Cu (Fm-3m), F-F pair (F on Cu's site), 108-site supercell, 5.12 Å apart, on lattice sites 4.37 Å apart, sharing no host neighbours by PBEsol on rescaled r2SCAN geometries (remark: the same calculation in r2SCAN missed its lab check on indium's pairs in Cu and Ag) => binding energy (positive for attraction) 0.012 eV